First-principles data

compound & symmetry & case & theory & remark & result \\
\hline
orthorhombic BaPbO3 & Imma & - & r²SCAN+SOC & The undoped crystal's own electrons and holes change the coefficient by 10 μV/K or more up to 10¹⁸ per cm³ at 300 K, up to 10²⁰ at 600 K and up to 10²⁰ at 900 K, and the second set's often at heavier doping and lower temperature too. Those values, of which some even have their sign reversed, hang on the gap, and on giving electrons and holes the same relaxation time. r2SCAN usually makes a gap too narrow. HSE06 gives these bands a gap of 0.49 eV & intrinsic thermopower at 300 K -44 μV K⁻¹; intrinsic thermopower at 600 K -47 μV K⁻¹; intrinsic thermopower at 900 K -64 μV K⁻¹ \\
orthorhombic AlPSe4 & I222 & at 600 K & r²SCAN+rVV10 & - & median mean free path of heat-carrying phonons 7.9 nm; median phonon group velocity (heat-carrying modes) 3.2 km/s; median lifetime of the phonons responsible for heat conduction 2.3 ps \\